Calculated properties

crystal  symmetry  system  measured  theory  remark  result
monoclinic Al4Cu2Ti3  C2/m, No. 12  -  -  HISS  -  near-Fermi-level density of states (DOS, window half-width ≈ 0.2 eV) 0.349 states/eV per atom
monoclinic Zn2Au2Ni  C2/m, No. 12  (001) slab, 10.6 Å film  -  DFT-r2SCAN  -  surface energy σ 0.84 J/m^2
monoclinic Ag3Ca2BaO6  C2/m, No. 12  -  -  DFT-r2SCAN  -  near-Fermi-level density of states (DOS, window half-width ≈ 0.4 eV) 0.154 states/eV per atom
tetragonal GaPd2BaSb  P4/nmm, No. 129  -  -  DFT-HSE06  -  near-Fermi-level density of states (DOS, window half-width ≈ 0.2 eV) 0.455 states/eV per atom
Mg2Pd4Sn3  -  (001) film, about 9 Å thick ({0001} on the underlying hexagonal axes), with Si for the outermost Sn  -  DFT-PBEsol  -  electron work function 4.96 eV
monoclinic ordered CaSn0.5Ge0.5Se2  P2/m, No. 10  Va_Se^0 center (next to 3 Ca, 1 Ge and 2 Sn), 32-atom cell, from the pure elements  -  optB88-vdW  -  defect formation enthalpy ΔHf 3.04 eV
rhombohedral TaZr3Te8  R-3m, No. 166  -  -  DFT (LDA)  doubtful: it includes the strain energy of another functional's geometry  formation enthalpy -0.71 eV per atom
La2YNi  Pnma  (001) surface, 9.4 Å film  -  DFT-PBEsol  -  surface energy σ 0.94 J/m^2
orthorhombic In3B2PAs4  Imm2, No. 44  (100) slab, 5.7 Å film  -  DFT-HSE06  doubtful  electron work function 4.74 eV
tetragonal Sr6Sb3O2  I4/mmm, No. 139  (101) slab, 4.9 Å film  -  HISS  -  electron work function 3.19 eV
MgCd3Se3Te  P3m1  Cl substituting for Se (site 3 of 3), 1 in 12  -  PET-OMAD-S (machine-learned potential)  -  substitution energy E_sub 0.14 eV
trigonal ordered Ga0.25Al0.75As  P3m1, No. 156  Va_Al^0 center (site 6 of 6), 64-atom cell  undoped Ga0.25Al0.75As (alloy, F-43m): band gap 2.0 eV (300 K, indirect, Schottky barrier photoresponse)  r2SCAN+D4  doubtful: the moment doesn't fit the electron count, so bands are partly filled on this k-mesh  theoretical widest gap in the density of states around EF 0.966 eV; theoretical energy gap between occupied and unoccupied states 0.000 eV
orthorhombic AgPt  Pmmn, No. 59  -  -  HSE12s  -  near-Fermi-level density of states (DOS, window half-width ≈ 0.4 eV) 0.326 states/eV per atom
triclinic ordered In0.8Ga0.2P0.4Sb0.6  P1, No. 1  Al_In center (site 1 of 4), 1 in 16  -  mBEEF  doubtful: it includes the strain energy of another functional's geometry  substitution energy E_sub -0.45 eV
tetragonal Zn5Cu4Ag  P4/mmm, No. 123  (101) slab, 11.2 Å film  -  r2SCAN+SOC  -  electron work function 4.40 eV
ilmenite-type ZnSiO3  R-3  -  -  SevenNet-0 (machine-learned potential)  -  C44 18.20 GPa; VRH Poisson's ratio 0.367